Calculated properties

reaction intermediate (RuCl2(CO)3 + SiF2 → Ru(SiClF2)Cl(CO)3, insertion, gas phase), singlet, with both the old and the new bonds
functional: PBE0-D3(BJ)//ωB97X-D3(BJ)
remark: not checked against measurements
enthalpy relative to the separated reactants at 298 K: -229.8 kJ/mol

polar o-Hf0.5Zr0.5O2 with 3.12% of the cations replaced by Ba and 1.56% of the O sites left vacant as compensation, (111) film at -2% biaxial strain, one quasi-random Zr16Hf15BaO63 cell, uniform polarization reversal through the tetragonal structure
functional: r²SCAN+rVV10
remark: not checked against measurements; the tetragonal structure is distorted; the reversed state isn't stable
barrier height to the tetragonal (t) phase: 37.1 meV per formula unit

the aqueous conversion of [Zn(C6H6NO6)(H2O)2]⁻ (distorted octahedral, singlet, ligand bound by 1 amine N and 3 carboxyl O) to [Zn(C6H6NO6)(H2O)3]⁻ (octahedral, singlet, ligand bound by 1 amine N and 2 carboxyl O), balanced by liquid water; ligand, in any protonation state: nitrilotriacetate
functional: LC-ωPBE-D3(BJ)/SMD//B3LYP-D4 with no outer waters
remark: not checked against measurements
ΔG° at 25 °C: 30.0 kJ/mol

TaB2 (space group P6/mmm), Pd migration by the vacancy mechanism, on Ta's site, paired with a vacancy of Ta
functional: optB86b-vdW on r²SCAN geometries
remark: the same calculation in r2SCAN missed its lab check
extrinsic diffusion activation energy (fixed vacancy concentration): 4.86 eV

acetic acid adsorbed on Si(111), with one F on each top Si atom, coverage 0.87 per nm², intact
functional: r²SCAN+rVV10
remark: an idealized termination
E_def(surface): 0.29 eV
adsorbate preparation energy: 0.05 eV
adsorbate-surface interaction energy relative to the deformed fragments: -0.96 eV
nonlocal correlation contribution to the adsorption energy (dispersion): -0.26 eV

monoclinic Ga2O3, Zn_Ga-Ga_i pair, charge +2, on the Ga site with 4 O at 1.84 to 1.87 Å
functional: r2SCAN
net atomic charge from Bader analysis for one O atom 3.2 Å from the center of the defect: -1.29 e
mean QTAIM charge q(O) of 2 atoms 3.3 Å from the centre of the defect: -1.30 e
net atomic charge from Bader analysis for one Ga atom 3.6 Å from the center of the defect: 1.95 e
Bader charge on a single Ga atom at 3.7 Å from the defect centre, the lower of 2 distinct values there: 1.90 e
average Bader charge of 2 Ga atoms 3.7 Å from the defect center (higher-valued of 2 types at that distance): 1.99 e

the reaction NiCpN* → Ni(Cp)* + N* on Al-terminated NiAl(100)
functional: optB88-vdW//rev-vdW-DF2
remark: this method puts whole depositions too far uphill
ΔE_rxn (species adsorbed separately): -1.13 eV

B3-type GaN with cation-site occupancies of 37.5% Mg and 12.5% W, stress-free, one quasi-random Ga24Mg18W6N48 cell
functional: r²SCAN+rVV10
effective coordination number of nitrogen: 3.6
mean bond length around N: 1.965 Å

HCHO* dissociation to HCO* + H* on F/Ru(0001) with 11.8 F atoms/nm², 1.02 nm² cell
functional: harmonic transition-state theory on RPBE//rev-vdW-DF2
remark: the barrier may be far too high, as the path may not begin at the reactant's lowest pose
log10 of the forward rate constant in s⁻¹ at 200 °C: 1.2
log10 of the forward rate constant in s⁻¹ at 300 °C: 3.1
log10 of the forward rate constant in s⁻¹ at 400 °C: 4.5
log₁₀(k_−1/s⁻¹), reverse step, per site with θ = 1 for each reacting adsorbate, T = 300 °C: 13.1

SiHCl2 adsorbed on Si-terminated IrSi(011) (axes b < a < c) precovered with 5.1 F per nm², 1.57 nm² cell
functional: r²SCAN+rVV10//rev-vdW-DF2
remark: the same calculation in rev-vdW-DF2 missed its lab check on clean surfaces; an adsorbed state may be short-lived
adsorption energy relative to that on the clean surface (positive = destabilized): 0.37 eV

Rh(111) (clean), band of the Rh-O stretch of O bonded to Mo and Rh (one mode per cell) at the reacting site after the step MoO2Cl* → MoO2* + Cl* (earlier: MoO2Cl2 dissociates at its bond to Cl), 1.0 nm² cell
functional: PBEsol
remark: such values missed their lab check in r2SCAN+rVV10; the product may have lower forms
harmonic wavenumber: 357 cm^-1

gaseous GeMe3(OiPr), name: isopropoxytrimethylgermane
functional: binary-encounter-Bethe (BEB) theory on G0W0 levels//ωB97X-D3(BJ)
remark: not checked against measurements
energy of the electron-impact ionisation cross-section maximum: 72 eV

RhAl (space group No. 221), Pd_Al
functional: r2SCAN
remark: not checked against measurements; may not be converged with the cell's size
heat of solution of palladium (references: bulk Pd and bulk Al): 2.04 eV

CH2CH2I adsorbed on Mo(110) precovered with 1.8 CH2CHCHCH2 per nm², 1.12 nm² cell
functional: rev-vdW-DF2
remark: an adsorbed state may be short-lived; the layer has a lower arrangement that the search missed
adsorbate net charge from Bader charge analysis: -0.62 e
adsorbate-induced work function change: -0.32 eV
highest adsorbate normal-mode frequency (harmonic approximation): 3048 cm^-1

AuAl2 (space group No. 225), Na diffusion by exchange with a vacancy, on Al's site, paired with a vacancy of Al, rich limits set by the pure elements or spontaneous vacancies, ignoring other compounds
functional: PBEsol on r²SCAN geometries
remark: the same calculation in r2SCAN missed its lab check; diffusion in real samples may be far faster
E_a for diffusion, equilibrium c_v, Au-rich: 1.95 eV
E_a for diffusion, equilibrium c_v, Al-rich: 2.63 eV

clean Si0.5Ge0.5(001)-2×1, band of the Si-H stretch of SiH3 bonded to Si (the higher in wavenumber of 2 such; 2 modes per cell) at the reacting site after the step Si2H6(g) → Si2H5* + H* (at the two atoms of one dimer (bare Si and bare Si)), 2.5 nm² cell
functional: rev-vdW-DF2
remark: the product may have lower forms
avg. bond length (stretching bonds): 1.497 Å